Calculated properties

HSE06 gives a regular Si-N bond close to the interface between nitrided SiO2 and polar-face 4H-SiC (1.6 Å into the amorphous SiO2 from interface 1, the Si face, (0001), of 4H-SiC against nitrided SiO2, total charge 0, reaction: Si-N + HF → Si-F + H-N) (remark: one path at one site in one model; may include a change elsewhere in the stack; not checked against measurements) an initial-state energy, E_IS, with the lone neutral site and HF in the gas phase as the energy zero of -0.19 eV, an energy of the transition state with respect to the neutral site plus free HF of 1.07 eV and an energy of the final state with respect to the neutral site plus free HF of -0.25 eV.

r²SCAN+rVV10 predicts that a regular hafnium–oxygen bond near the interface of amorphous HfO2 on monolayer MoS2 (2.1 Å into the amorphous HfO2 from interface 1, total charge 0, reaction: Hf-O + HF → Hf-F + H-O) (remark: one path at one site in one model; the start was held apart, and is no minimum; not checked against measurements) has an initial-state energy, E_IS, with the lone neutral site and HF in the gas phase as the energy zero of 0.12 eV.